First-principles data

[PBE0-D3(BJ)/SMD//B3LYP-D4 with no outer waters] aqueous conversion of [Hf(O2)(OH)4(H2O)]²⁻ (distorted pentagonal bipyramidal, singlet, ligand bound by 2 O) to [Hf(HO2)(OH)5]²⁻ (octahedral, singlet, ligand bound by 1 O, protonated at O), balanced by liquid water; ligand, in any protonation state: peroxide (remark: not checked against measurements): standard Gibbs free energy change at 25 °C = -1.5 kJ mol⁻¹